{"compound": "α2-Ti₃Al(0001)/orthorhombic BaTiO₃(100) junction", "method": "r²SCAN+rVV10", "shortest distance across [Å]": 2.05, "interface dipole [eV]": 0.293}
{"compound": "rhombohedral Y₂C(0001)/rhombohedral InSe(0001) junction", "method": "r²SCAN+rVV10", "shortest distance across [Å]": 2.93, "interface dipole [eV]": -0.187}
{"compound": "trigonal Ti₆O(101̄0)/orthorhombic CrSBr(001) junction", "method": "r²SCAN+rVV10", "shortest distance across [Å]": 2.63, "interface dipole [eV]": -2.17}
{"compound": "Td-WTe₂(001)/spinel ZnRh₂O₄(111) junction", "method": "r²SCAN+rVV10", "shortest distance across [Å]": 2.58, "interface dipole [eV]": 0.289}
{"compound": "P63/mmc Hf(10-10) on C2/c Y2GeO5(20-1)", "method": "r²SCAN+rVV10", "shortest distance across [Å]": 2.06, "interface dipole [eV]": 0.994}
{"compound": "fcc Al(111)/monoclinic SrBi₂O₄(100) junction, fit 2", "method": "r²SCAN+rVV10", "shortest distance across [Å]": 1.82, "interface dipole [eV]": 1.46}
{"compound": "fcc Au(111)/trigonal CaCd₂P₂(0001) junction", "method": "r²SCAN+rVV10", "shortest distance across [Å]": 2.61, "interface dipole [eV]": 1.31}
{"compound": "δ-Ni₂Si(101)/rhombohedral Sb₂TeSe₂(0001) junction", "method": "r²SCAN+rVV10", "shortest distance across [Å]": 2.46, "interface dipole [eV]": 0.636}
{"compound": "cubic HfB₁₂(111)/monoclinic ZnSiO₃(100) junction", "method": "r²SCAN+rVV10", "shortest distance across [Å]": 1.41}
{"compound": "L12 HfIr₃(100)/trigonal BaSb₂O₆(101̄2) junction, fit 2", "method": "r²SCAN+rVV10", "shortest distance across [Å]": 2.04, "interface dipole [eV]": 1.02}
{"compound": "orthorhombic HfSi₂(010)/orthorhombic AlGaN₂(010) [wurtzite (10-10)] junction", "method": "r²SCAN+rVV10", "shortest distance across [Å]": 1.84, "interface dipole [eV]": 1.66}
{"compound": "cubic LaZn(110)/tetragonal BaTiO₃(100) junction", "method": "r²SCAN+rVV10", "shortest distance across [Å]": 2.45, "interface dipole [eV]": -1.02}
{"compound": "tetragonal TiAlN₂(001) [rock salt (100)]/orthorhombic Ag₃PS₄(100) junction", "method": "r²SCAN+rVV10", "shortest distance across [Å]": 2.54, "interface dipole [eV]": -3.43}
{"compound": "orthorhombic NiGe(011)/trigonal BaMg₂Sb₂(0001) junction", "method": "r²SCAN+rVV10", "shortest distance across [Å]": 2.54, "interface dipole [eV]": 1.33}
{"compound": "tetragonal Nb₃Si₂(100)/rhombohedral LaCuO₂(112̄0) junction", "method": "r²SCAN+rVV10", "shortest distance across [Å]": 2.01, "interface dipole [eV]": 1.69}
{"compound": "C2/m CuAl(001) on Pm-3m SrZrO3(110)", "method": "r²SCAN+rVV10", "shortest distance across [Å]": 1.80, "interface dipole [eV]": 1.15}